Calculated properties

GaSb [F-43m], biaxial tension, ε<sub>xx</sub> = ε<sub>yy</sub>, σ<sub>zz</sub> = 0, z ⊥ (111) by GGA-PBEsol => mean in-plane Cauchy stress at a biaxial strain of 24% 8.99 GPa, mean in-plane Cauchy stress at a biaxial strain of 26% 8.71 GPa